| formula | space group | case | method | remark | result |
|---|---|---|---|---|---|
| SmK2P2S7 | C2 | - | r2SCAN and r2SCAN+rVV10 | signs depend on the cell's orientation | r22 (electronic contribution) -0.78 pm/V; r61 (electronic contribution) 1.07 pm/V; r41 (electronic contribution) 0.25 pm/V; r12 (electronic contribution) 1.00 pm/V; r52 (electronic contribution) 0.24 pm/V; r32 (electronic contribution) -0.32 pm/V |
| hexagonal YPtIn | P$\bar{6}$2m, #189 | - | r2SCAN | - | plasma frequency 4.0 eV; v$_F$,rms 0.38 ×10⁶ m/s; Allen–Dynes logarithmically averaged phonon energy 12 meV; Allen–Dynes root-mean-square phonon frequency ω$_2$ 14 meV; product λ⟨ω²⟩ of electron-phonon coupling strength and mean-square phonon energy 120 meV²; phonon energy at 50% of the integrated e-ph coupling strength λ 13 meV |
| cubic InTaF$_6$ | Fm$\bar{3}$m, #225 | - | HSE06 | - | clamped-ion dielectric permittivity ε(∞) 1.97; index of refraction (n) 1.40; n$_{max}$ − n$_{min}$ 0.000; sub-gap reflectivity R 0.028; α$_{el}$ 12.0 Å³ per formula unit |
| monoclinic CaSi$_7$N$_{10}$ | Pc, #7 | - | r2SCAN | - | computed energy band gap 4.30 eV |
| CuAl5Se8 | C2 | at 300 K | r2SCAN | - | median mean free path of heat-carrying phonons 130 nm; median speed of heat-carrying phonons 2.5 km s⁻¹; thermal-conductivity-weighted median phonon lifetime 47 ps |
| tetragonal BaScS$_2$F | P4/mmm, #123 | at T = 300 K | r2SCAN | - | third-order anharmonic force in classically sampled thermal configurations as a percent of the harmonic force 17; percentage contribution of four-phonon processes to the scattering of heat-carrying phonons 8; coherences' conductivity κ$_C$ as a percentage of total lattice thermal conductivity 6 |
| pseudowollastonite-type BaGeO3 | C2/c | electrons | r2SCAN+SOC | - | thermopower S with 1e+18 carriers/cm³ at 600 K -485 uV/K; thermopower S with 1e+19 carriers/cm³ at 600 K -289 uV/K; thermopower S with 1e+20 carriers/cm³ at 600 K -118 uV/K |
| rhombohedral CdGa$_4$As$_4$S | R3m, #160 | at T = 300 K | r2SCAN | - | median group velocity of heat-carrying phonons along the direction of highest thermal conductivity 1.8 km s⁻¹; median lifetime of phonons carrying heat along the best-conducting direction 33 ps |